Computed values

crystal & symmetry & case & theory & remark & result \\
\hline
intermetallic Mo$_{3}$Al & Pm$\bar{3}$n, no. 223 & free-standing (100) slab, 1.42 nm thick,, 11-atomic-layer film, mixed Al–Mo termination at each surface & PBEsol on rescaled r2SCAN geometries & not checked against measurements & energy per atom relative to the bulk crystal at 0 K (excess atoms referenced to Al metal) 0.372 eV/atom; excess energy per unit nominal surface area at 0 K with metallic aluminum as the reference for surplus atoms 2.83 J/m2 \\
amorphous In-Ga-Zn-O (In:Ga:Zn = 1:2:1) & - & Ga atom (neighbours O at 1.79, 1.85, 1.85 and 2.00 Å; nearest metal Ga at 2.84 Å; 3.05 Å from the defect) at an O vacancy (charge +2; the missing O was bonded to 1 In and 2 Ga; nearest metals Ga at 2.0 Å, In at 2.4 Å, Ga at 3.0 Å, Ga at 3.1 Å and Ga at 3.2 Å) & r²SCAN & not checked against measurements; a learned potential made the glass; without the cell's charged background, about 0.2 eV higher per unit of positive charge; with the core hole its sign may differ & Ga 1s BE shift (initial state only) vs. mean Ga BE of the defect-free film 0.27 eV; initial-state Ga 1s core-level shift (CLS) from the same atom's binding energy in the pristine structure 0.57 eV \\
W substituting for Cu at the (211) twin boundary in θ-CuAl2 & - & substituting on the most compressed Cu site, one solute atom per 0.74 nm² & r²SCAN & not checked against measurements & solute segregation energy, referenced to a substitutional site in bulk CuAl$_{2}$ (negative values favour segregation) 0.02 eV \\
reaction (Cp)* → cyclo[CCHCHCHCH]* + H* on Si-terminated NiSi2(111) precovered with 5.2 CH3 per nm² & - & supercell area of 1.15 nm² & harmonic transition-state theory on r2SCAN+rVV10//rev-vdW-DF2 & the same calculation in rev-vdW-DF2 missed its lab check on clean surfaces' barriers & log10 of the rate constant of the forward reaction in s⁻¹ at 200 °C 1.7; log10 of the rate constant of the forward reaction in s⁻¹ at 300 °C 3.5; log10 of the rate constant of the forward reaction in s⁻¹ at 400 °C 4.8; log10 of the site-normalized backward rate constant in s⁻¹ at unit coverages, 300 °C 2.0 \\
a-Ga$_{2}$O$_{3}$ & - & O atom (bonded to 3 Ga; 3.82 Å from the defect) at interstitial H (charge +1; as a hydroxyl; nearest metals Ga at 2.4 Å, Ga at 2.5 Å, Ga at 2.7 Å, Ga at 3.0 Å and Ga at 3.5 Å) & r²SCAN & such values missed their lab check; a learned potential made the glass; includes a lasting rearrangement of the glass & ¹⁷O quadrupole coupling constant (C_Q) 3.50 MHz; EFG asymmetry parameter η 0.44 \\
interstitial O near the Si(001)/HfO$_{2}$ interface & - & 0.6 Å into the Si from interface 2, the lower (001) face of Si against HfO2, bonded to 2 Si at charge 0, bonded to 1 Hf + 1 Si at charge -2 & TASK & one site in one model; a metastable level in HSE06; includes a wider rearrangement of the stack; its rebonding leaves an atom further out short of a bond; the defect moves or rebonds away from this site; its depth differs with its charge; the same calculation in HSE06 missed its lab check & thermodynamic transition level ε(-1/-2) relative to the Si valence band maximum 0.76 eV \\
reaction Mo(C6H6)2* + O* → Mo(C6H6)* + cyclo[CH(O)CHCHCHCHCH]* on Mo(321) & - & - & harmonic transition-state theory on r2SCAN+rVV10//rev-vdW-DF2 & the same calculation in rev-vdW-DF2 missed its lab check on barriers; an adsorbate's ring lies on the surface, and has nearly left its metal; the barrier may be far too high, as the path may not begin at the reactant's lowest pose; only an estimate, as no saddle converged & lg(k$_{f}$/s⁻¹) at 200 °C, site-normalised, unit coverages -14.8; lg(k$_{f}$/s⁻¹) at 300 °C, site-normalised, unit coverages -9.9; lg(k$_{f}$/s⁻¹) at 400 °C, site-normalised, unit coverages -6.4 \\
hafnium zirconium oxide HfZrO$_{4}$ & Pc, no. 7 & oxygen-tungsten pair (O$_{\mathrm{i}}$–W$_{\mathrm{Hf}}$), polar orthorhombic phase, Hf and Zr in alternate (001) planes, charge -1, spin 1/2, about C1 symmetry, nucleus: Zr with 7 O at 2.05 to 2.28 Å, 3.48 Å from the atom with the most spin & DD-PBE0 on HSE06 geometries & - & ∫(ρ↑ − ρ↓) dV over the atom's Voronoi cell 0.009 electrons \\
the reaction SiBr* + H* → HBr* + Si* on Si-terminated ZrSi2(021) (axes c < a < b) & - & - & rev-vdW-DF2 & not checked against measurements & ΔE$_{rxn}$ (species adsorbed separately) 1.56 eV \\
gaseous TeH(OtBu) & - & name: (tert-butoxo)hydridotellurium & binary-encounter-Bethe (BEB) theory on Hartree-Fock orbitals with an ωB97M-V threshold & not checked against measurements & Maxwellian electron-impact ionization rate coefficient at T$_{e}$ = 2 eV 6.7e-16 m³/s; Maxwellian electron-impact ionization rate coefficient at T$_{e}$ = 3 eV 4.3e-15 m³/s; Maxwellian electron-impact ionization rate coefficient at T$_{e}$ = 5 eV 2.5e-14 m³/s; Maxwellian electron-impact ionization rate coefficient at T$_{e}$ = 10 eV 1.2e-13 m³/s \\
sphalerite (ZnS) & - & vacant zinc site (Va$_{\mathrm{Zn}}$), spin state with total moment 0 μB for defect charge 0 and 1 μB for defect charge -1 & HSE06 & one charge is never the lowest (negative U); other motions may carry the capture; one vibration describes it poorly; from an extrapolated curve; such barriers missed their lab check, and real ones can be far lower & ΔE$_{b}$ for h⁺ capture (Marcus), initial charge state -1 0.12 eV \\
H$_{2}$* dissociation to 2 H* on Cp/Rh(211) at 2.2 Cp/nm² & - & supercell area of 1.78 nm² & harmonic transition-state theory on rev-vdW-DF2 & this method missed its lab check on clean surfaces' barriers; the layer rearranges into a higher form than its reference, and a lower one may exist; it may split as it lands & log10 of the rate constant of the forward reaction in s⁻¹ at 200 °C 12.1; log10 of the rate constant of the forward reaction in s⁻¹ at 300 °C 12.4; log10 of the rate constant of the forward reaction in s⁻¹ at 400 °C 12.6 \\
Si2CN4 & Aea2 & interstitial W & DD-RSH-CAM & a lower state may be missing; spin-orbit coupling matters here, and is left out; less sure for a partly filled d or f shell; the carriers may be the host's own; a charge may not be stable; this method missed its lab check & (+3/+4) defect level above the top of the valence band 0.80 eV; (+3/+4) defect level below the bottom of the conduction band 6.66 eV; (+2/+3) defect level above the top of the valence band 1.30 eV; (+2/+3) defect level below the bottom of the conduction band 6.16 eV; (-3/-1) defect level above the top of the valence band 6.18 eV; (-3/-1) defect level below the bottom of the conduction band 1.28 eV \\
amorphous In-Ga-Zn-O (In:Ga:Zn = 4:1:1) & - & In atom (neighbours O at 2.04, 2.06, 2.20, 2.25, 2.43 and 2.45 Å; nearest metal Zn at 2.94 Å; 5.48 Å from the defect) at an O vacancy with one H 4.0 Å away (charge 0; as H on metal; the missing O was bonded to 3 In and 1 Ga; the metals nearest to the vacant site are In at 1.8 Å, In at 1.9 Å, In at 2.5 Å, In at 3.3 Å and In at 3.4 Å) & HSE06 on r2SCAN geometries & a learned potential made the glass; it may ionize in a larger cell; this form is never the stable one in HSE06 & s-projected atomic spin population (PAW sphere) 0.002 electrons; atomic p spin population (PAW sphere) 0.001 electrons; d component of the site-projected spin magnetisation (PAW sphere) 0.001 electrons \\
gaseous Ti(NCO)(NMe2)3⁻ & - & doublet, anion of: tris(dimethylamido)(isocyanato)titanium & ωB97X-D3(BJ) & - & ZPVE 6.956 eV \\
H elimination from adsorbed Nb(CH$_{3}$)$_{3}$Cl$_{2}$ to adsorbed Nb(CH$_{2}$)(CH$_{3}$)$_{2}$Cl$_{2}$ on Si-terminated NbSi$_{2}$(10$\bar{1}$2) already carrying 9.8 H/nm² & - & supercell area of 1.53 nm² & harmonic transition-state theory on r2SCAN+rVV10//rev-vdW-DF2 & the same calculation in rev-vdW-DF2 missed its lab check on clean surfaces' barriers; the layer rearranges into a higher form than its reference, and a lower one may exist; the surface itself rearranges; may be too fast, as any rise to the separated fragments isn't counted & log10 of the rate constant of the forward reaction in s⁻¹ at 200 °C 9.1; log10 of the rate constant of the forward reaction in s⁻¹ at 300 °C 9.8; log10 of the rate constant of the forward reaction in s⁻¹ at 400 °C 10.3 \\